First-principles data

Crystal & Space group & Functional & E_form [eV per atom] \\
\hline
CrGeTe4 & Imma & r2SCAN+rVV10 & -0.14 \\
In5ScY6 & Immm & r2SCAN & -0.52 \\
ScMgNaBr6 & P-31c & r2SCAN+rVV10 & -1.83 \\
VPuNaF6 & P-31c & r2SCAN+U & -3.47 \\